We ran r²SCAN on Al2N (space group R3m) and found that its net moment is 0.00 μB per atom.
We ran r²SCAN on Ba3TeO6 (space group P-1) and found that its hole self-trapping energy is 0.77 eV and its depth of the self-trapped hole's level is 2.06 eV.
When C6In2Nb7 (space group R-3m) is calculated with r²SCAN, the bulk modulus is 213 GPa.
We ran r2SCAN+rVV10 on Cd3ClHS3 (space group Pmn21) and found that its density is 4.14 g/cm³, its energy above competing phases is 86 meV/atom and its cohesive energy is 2.81 eV/atom.